At the r2SCAN level, Zr4Bi3 intermetallic (space group I-43d) shows an energy of formation of -0.42 eV/atom.